Computed values

- CeNiAs in P6₃/mmc, no. 194: r2SCAN largest single-site spin moment (m_max) 0.802 μB
- VMoSTe3 in P3m1: HSEsol largest single-site spin moment (m_max) 1.396 μB